[PBEsol] otherwise H-terminated Si(110), band of the Si-H stretch of SiH bonded to Ge (one mode per cell) at the reacting site after the step SiH3* → SiH* + H2(g) (at two bonded surface atoms (Ge-SiH3 and Ge-H)), simulation cell of 1.3 nm² (remark: not checked against measurements; the product may have lower forms; rough, from few k-points): infrared intensity (per cell, summed over both in-plane directions) = 250 km/mol